With r2SCAN shifted to the HSE06 gap, we obtain for CaPbCu2F8 (I-4) an onset of direct absorption at 1 per μm of 4.21 eV, a calculated onset above band gap of 0.09 eV, an onset of direct absorption at 10 per μm of 4.51 eV, a direct absorption at 589 nm of 0.00 per μm and an efficiency of an ideal solar cell 0.5 μm thick by direct absorption of 0.0 %.
Calculations on Tl2ZrI2Br4 (C2/m) with r2SCAN+rVV10 shifted to the HSE06 gap yield an onset of direct absorption at 1 per μm of 3.13 eV, a calculated onset above band gap of 0.08 eV, an onset of direct absorption at 10 per μm of 3.41 eV, a direct absorption at 589 nm of 0.00 per μm and an efficiency of an ideal solar cell 0.5 μm thick by direct absorption of 3.1 %.
With r2SCAN shifted to the HSE06 gap, we obtain for LiYbW2O8 (P2/c) an onset of direct absorption at 1 per μm of 4.68 eV, a calculated onset above band gap of 0.05 eV, an onset of direct absorption at 10 per μm of 7.78 eV, a direct absorption at 589 nm of 0.00 per μm and an efficiency of an ideal solar cell 0.5 μm thick by direct absorption of 0.0 %.
Calculations on Ba3(AsO4)2 (R-3m) with r2SCAN shifted to the HSE06 gap yield an onset of direct absorption at 1 per μm of 6.61 eV, a calculated onset above band gap of 0.33 eV, an onset of direct absorption at 10 per μm of 7.23 eV, a direct absorption at 589 nm of 0.00 per μm and an efficiency of an ideal solar cell 0.5 μm thick by direct absorption of 0.0 %.
Calculations on CaGeN2 (I-42d) with r2SCAN shifted to the HSE06 gap yield an onset of direct absorption at 1 per μm of 4.10 eV, a calculated onset above band gap of 0.07 eV, an onset of direct absorption at 10 per μm of 5.31 eV, a direct absorption at 589 nm of 0.00 per μm and an efficiency of an ideal solar cell 0.5 μm thick by direct absorption of 0.0 %.
With r2SCAN+rVV10 shifted to the HSE06 gap, we obtain for C13H10BrNO (P-1) an onset of direct absorption at 1 per μm of 4.01 eV, a calculated onset above band gap of 0.02 eV, an onset of direct absorption at 10 per μm of 4.08 eV, a direct absorption at 589 nm of 0.00 per μm and an efficiency of an ideal solar cell 0.5 μm thick by direct absorption of 0.0 %.
Calculations on Sr2CrO4 (P21/m) with r2SCAN+U shifted to the HSE06 gap yield an onset of direct absorption at 1 per μm of 3.51 eV, a calculated onset above band gap of 0.02 eV, an onset of direct absorption at 10 per μm of 3.56 eV, a direct absorption at 589 nm of 0.00 per μm and an efficiency of an ideal solar cell 0.5 μm thick by direct absorption of 1.2 %.
Calculations on KPbSCl (R3m) with r2SCAN shifted to the HSE06 gap + spin-orbit coupling yield an onset of direct absorption at 1 per μm of 2.78 eV, a calculated onset above band gap of 0.11 eV, an onset of direct absorption at 10 per μm of 3.24 eV, a direct absorption at 589 nm of 0.00 per μm and an efficiency of an ideal solar cell 0.5 μm thick by direct absorption of 6.8 %.
Calculations on Na3OsN3 (Cmcm) with r2SCAN shifted to the HSE06 gap yield an onset of direct absorption at 1 per μm of 3.77 eV, a calculated onset above band gap of 0.49 eV, an onset of direct absorption at 10 per μm of 4.09 eV, a direct absorption at 589 nm of 0.00 per μm and an efficiency of an ideal solar cell 0.5 μm thick by direct absorption of 1.1 %.
Calculations on NaTlHfF6 (P-31c) with r2SCAN shifted to the HSE06 gap yield an onset of direct absorption at 1 per μm of 6.73 eV, a calculated onset above band gap of 0.03 eV, an onset of direct absorption at 10 per μm of 7.06 eV, a direct absorption at 589 nm of 0.00 per μm and an efficiency of an ideal solar cell 0.5 μm thick by direct absorption of 0.0 %.
Calculations on CsLiGa2H8 (R-3) with r2SCAN shifted to the HSE06 gap yield an onset of direct absorption at 1 per μm of 6.37 eV, a calculated onset above band gap of 0.23 eV, an onset of direct absorption at 10 per μm of 6.50 eV, a direct absorption at 589 nm of 0.00 per μm and an efficiency of an ideal solar cell 0.5 μm thick by direct absorption of 0.0 %.
Calculations on NiSiF6·6H2O (R-3) with r2SCAN+U+rVV10 shifted to the HSE06 gap yield an onset of direct absorption at 1 per μm of 7.54 eV, a calculated onset above band gap of 0.77 eV, an onset of direct absorption at 10 per μm of 7.61 eV, a direct absorption at 589 nm of 0.00 per μm and an efficiency of an ideal solar cell 0.5 μm thick by direct absorption of 0.0 %.
With r2SCAN shifted to the HSE06 gap, we obtain for Ba(BrO3)2·H2O (C2/c) an onset of direct absorption at 1 per μm of 6.10 eV, a calculated onset above band gap of 0.08 eV, an onset of direct absorption at 10 per μm of 6.26 eV, a direct absorption at 589 nm of 0.00 per μm and an efficiency of an ideal solar cell 0.5 μm thick by direct absorption of 0.0 %.
With r2SCAN+rVV10 shifted to the HSE06 gap, we obtain for C18H38N4O7 (C2) an onset of direct absorption at 1 per μm of 6.49 eV, a calculated onset above band gap of 0.13 eV, an onset of direct absorption at 10 per μm of 6.51 eV, a direct absorption at 589 nm of 0.00 per μm and an efficiency of an ideal solar cell 0.5 μm thick by direct absorption of 0.0 %.
With r2SCAN+rVV10 shifted to the HSE06 gap, we obtain for Ba3SrBr8 (I4/mmm) an onset of direct absorption at 1 per μm of 5.93 eV, a calculated onset above band gap of 0.37 eV, an onset of direct absorption at 10 per μm of 6.44 eV, a direct absorption at 589 nm of 0.00 per μm and an efficiency of an ideal solar cell 0.5 μm thick by direct absorption of 0.0 %.
With r2SCAN+U shifted to the HSE06 gap, we obtain for Rb2KVF6 (P-1) an onset of direct absorption at 1 per μm of 7.59 eV, a calculated onset above band gap of 3.91 eV, an onset of direct absorption at 10 per μm of 7.68 eV, a direct absorption at 589 nm of 0.00 per μm and an efficiency of an ideal solar cell 0.5 μm thick by direct absorption of 0.1 %.
With r2SCAN shifted to the HSE06 gap, we obtain for BaNd2In2O7 (P42/mnm) (remark: 4f levels left out) an onset of direct absorption at 1 per μm of 4.59 eV, a calculated onset above band gap of 0.56 eV, an onset of direct absorption at 10 per μm of 5.27 eV, a direct absorption at 589 nm of 0.00 per μm and an efficiency of an ideal solar cell 0.5 μm thick by direct absorption of 0.0 %.
With r2SCAN+U+rVV10 shifted to the HSE06 gap, we obtain for Mn(OH)Br (C2/m) an onset of direct absorption at 1 per μm of 4.94 eV, a calculated onset above band gap of 0.60 eV, an onset of direct absorption at 10 per μm of 5.67 eV, a direct absorption at 589 nm of 0.00 per μm and an efficiency of an ideal solar cell 0.5 μm thick by direct absorption of 0.0 %.
Calculations on Sr2ScO3Cl (P4/nmm) with r2SCAN shifted to the HSE06 gap yield an onset of direct absorption at 1 per μm of 5.93 eV, a calculated onset above band gap of 0.45 eV, an onset of direct absorption at 10 per μm of 6.43 eV, a direct absorption at 589 nm of 0.00 per μm and an efficiency of an ideal solar cell 0.5 μm thick by direct absorption of 0.0 %.
With r2SCAN+rVV10 shifted to the HSE06 gap, we obtain for RbAgCu2Br4 (I222) an onset of direct absorption at 1 per μm of 4.09 eV, a calculated onset above band gap of 0.99 eV, an onset of direct absorption at 10 per μm of 4.53 eV, a direct absorption at 589 nm of 0.00 per μm and an efficiency of an ideal solar cell 0.5 μm thick by direct absorption of 0.0 %.
With r2SCAN shifted to the HSE06 gap, we obtain for MgGeO3 (Pmma) an onset of direct absorption at 1 per μm of 4.61 eV, a calculated onset above band gap of 0.66 eV, an onset of direct absorption at 10 per μm of 5.64 eV, a direct absorption at 589 nm of 0.00 per μm and an efficiency of an ideal solar cell 0.5 μm thick by direct absorption of 0.0 %.
Calculations on BaY2CoO5 (Pnma) with r2SCAN+U shifted to the HSE06 gap yield an onset of direct absorption at 1 per μm of 4.09 eV, a calculated onset above band gap of 0.43 eV, an onset of direct absorption at 10 per μm of 5.36 eV, a direct absorption at 589 nm of 0.00 per μm and an efficiency of an ideal solar cell 0.5 μm thick by direct absorption of 0.0 %.
Calculations on YNi2SbO6 (R3) with r2SCAN+U shifted to the HSE06 gap yield an onset of direct absorption at 1 per μm of 4.68 eV, a calculated onset above band gap of 0.46 eV, an onset of direct absorption at 10 per μm of 4.97 eV, a direct absorption at 589 nm of 0.00 per μm and an efficiency of an ideal solar cell 0.5 μm thick by direct absorption of 0.0 %.
With r2SCAN+rVV10 shifted to the HSE06 gap, we obtain for CeHIBr (P-3m1) an onset of direct absorption at 1 per μm of 3.84 eV, a calculated onset above band gap of 0.02 eV, an onset of direct absorption at 10 per μm of 6.12 eV, a direct absorption at 589 nm of 0.00 per μm and an efficiency of an ideal solar cell 0.5 μm thick by direct absorption of 0.2 %.